First-principles data

Within HSE, Cs2PdI5Br (I4mm) is found to have a calculated Eg of 0.45 eV.
Within r²SCAN, Ca2Bi5 (P4/mbm) is found to have a calculated Eg of 0.00 eV.